Computed values

RPBE//rev-vdW-DF2 run on reaction Ru(Me-amd)2(CO)2* → Ru(CH3NC(CH3)NCH2)(Me-amd)(CO)2* + H* on Ru(10-15) precovered with 5.9 Si per nm², 1.69 nm² cell, Me-amd: N,N'-dimethylacetamidinate (remark: an adsorbed state may be short-lived; the reactant is unbound in this method, so this means little) finished: Ea from the adsorbed reactant = 0.78 eV
optB88-vdW//rev-vdW-DF2 run on Mo((CH3)3CN)2(N(CH3)2)2* → Mo((CH3)3CN)2(CH3NCH2)(N(CH3)2)* + H* on Mo(110) at an B precoverage of 24.0 nm⁻², surface cell area 1.75 nm² (remark: the same calculation in rev-vdW-DF2 missed its lab check on clean surfaces' barriers; the search may have missed a lower arrangement of the layer) finished: Ea from the adsorbed reactant = 0.91 eV, energy of the activated complex relative to the reactant in the gas phase = -3.40 eV
RPBE//rev-vdW-DF2 run on AlCl(ads) → Al(ads) + Cl(ads) on Ni2Al3(10-11) (Al termination) (remark: the saddle has no imaginary mode on a rigid slab) finished: Ea from the adsorbed reactant = 0.69 eV, energy of the activated complex relative to the reactant in the gas phase = -1.42 eV
r2SCAN+rVV10//rev-vdW-DF2 run on bond-breaking step that turns adsorbed CH2N into adsorbed CH2 plus nitrogen adatom on Co/Si-terminated CoSi2(110) (remark: the same calculation in rev-vdW-DF2 missed its lab check) finished: Ea from the adsorbed reactant = 1.18 eV
r2SCAN+rVV10//rev-vdW-DF2 run on HCOOH* → COOH* + H* on acac-precovered Ir(111) (3.1 acac/nm²), 1.61 nm² cell, acac: acetylacetonate (remark: the same calculation in rev-vdW-DF2 missed its lab check on clean surfaces' barriers; the layer rearranges into a lower form than its reference; the layer has a lower arrangement that the search missed; counts from the reactant's rearranged layer; the top may be too high, as its layer is in a higher form than the reactant's; the search may have missed a lower arrangement of the layer) finished: Ea from the adsorbed reactant = 0.43 eV
r2SCAN+rVV10//rev-vdW-DF2 run on conversion of Ti(N(CH3)2)2Cl2* to Ti(N(CH3)2)Cl2* + N(CH3)2* on the Si/Ti-terminated (0001) facet of Ti5Si3 (remark: the same calculation in rev-vdW-DF2 missed its lab check; run without spin, with rev-vdW-DF2's change with spin added; the program warned about an electronic state; the barrier may be far too high, as the path may not begin at the reactant's lowest pose; it probably has a faster way to split) finished: Ea from the adsorbed reactant = 0.67 eV, energy of the activated complex relative to the reactant in the gas phase = -3.01 eV
rev-vdW-DF2 run on reaction Ru(acac)3* → Ru(acac)2* + acac* on Al-terminated RuAl(100) precovered with 14.9 Al per nm², 1.61 nm² cell, acac: acetylacetonate (remark: this method missed its lab check on clean surfaces' barriers; the layer is metastable) finished: Ea from the adsorbed reactant = 0.36 eV, energy of the activated complex relative to the reactant in the gas phase = -3.54 eV
optB88-vdW//rev-vdW-DF2 run on surface reaction SiH2Cl2* → SiHCl2* + H* on CoSi (100), Co/Si-terminated, carrying 1.9 Cp per nm² beforehand, surface cell area 1.56 nm² (remark: the same calculation in rev-vdW-DF2 missed its lab check on clean surfaces' barriers) finished: Ea from the adsorbed reactant = 0.29 eV, Ea,rev (from separately adsorbed products) = 0.20 eV, energy of the activated complex relative to the reactant in the gas phase = -1.56 eV
rev-vdW-DF2 run on bond-breaking step that turns adsorbed Hf(NH3)I4 into adsorbed Hf(NH2)I4 plus hydrogen adatom on Hf/N-terminated HfN(100) (remark: this method missed its lab check; a much lower path may exist) finished: Ea from the adsorbed reactant = 1.71 eV
optB88-vdW//rev-vdW-DF2 run on MoO2Cl2(ads) → MoOCl2(ads) + O(ads) on MoSi2(112) (tetragonal, Si termination, I precoverage 5.6 nm⁻²), surface cell area 1.24 nm² (remark: the same calculation in rev-vdW-DF2 missed its lab check on clean surfaces' barriers; the surface itself rearranges; the layer rearranges into a higher form than its reference, and a lower one may exist; the search may have missed a lower arrangement of the layer) finished: Ea from the adsorbed reactant = 0.54 eV, energy of the activated complex relative to the reactant in the gas phase = -1.12 eV, ΔΔE_TS (covered − clean, each vs. gas phase) = 1.44 eV
optB88-vdW//rev-vdW-DF2 run on the reaction Zr(CH3O)(MeCp)* → Zr(CH3O)* + (MeCp)* on Si-terminated ZrSi2(021) (axes c < a < b) (remark: the same calculation in rev-vdW-DF2 missed its lab check; close to its periodic image, so may depend on the cell's size; the barrier may be too low, as DFT didn't follow the whole path; a much lower path may exist) finished: Ea from the adsorbed reactant = 1.89 eV
optB88-vdW//rev-vdW-DF2 run on the reaction Si3H8* → SiH3SiHSiH3* + H* on Si-terminated IrSi(011) (axes b < a < c) precovered with 2.5 CH2CHCH2 per nm², 1.57 nm² cell (remark: the same calculation in rev-vdW-DF2 missed its lab check on clean surfaces' barriers; it may split as it lands; the layer rearranges into a higher form than its reference, and a lower one may exist) finished: Ea from the adsorbed reactant = 1.05 eV
r2SCAN+rVV10//rev-vdW-DF2 run on the reaction Al(C2H5)3* → Al(C2H5)2* + C2H5* on Al/Ni-terminated NiAl(110) precovered with 2.1 PF3 per nm², 0.94 nm² cell (remark: the same calculation in rev-vdW-DF2 missed its lab check on clean surfaces' barriers) finished: Ea from the adsorbed reactant = 0.04 eV, energy of the activated complex relative to the reactant in the gas phase = -1.25 eV, ΔΔE_TS (covered − clean, each vs. gas phase) = -0.07 eV
rev-vdW-DF2 run on the reaction Ni(tmeda)Cl* → NiCl* + tmeda* on Ni(111), tmeda: tetramethylethylenediamine (remark: this method missed its lab check; only an estimate, as no saddle converged) finished: Ea from the adsorbed reactant = 1.29 eV
rev-vdW-DF2 run on CH2CH(CH)O* → CHCH(CH)O* + H* on Rh(100) (remark: this method missed its lab check) finished: Ea from the adsorbed reactant = 0.64 eV
rev-vdW-DF2 run on reaction AlH3(N(CH3)3)* → AlH3* + N(CH3)3* on Al-terminated θ-CuAl2(001) precovered with 1.1 iPr-amd per nm², 1.83 nm² cell, iPr-amd: N,N'-diisopropylacetamidinate (remark: this method missed its lab check on clean surfaces' barriers) finished: Ea from the adsorbed reactant = 0.71 eV, energy of the activated complex relative to the reactant in the gas phase = -0.72 eV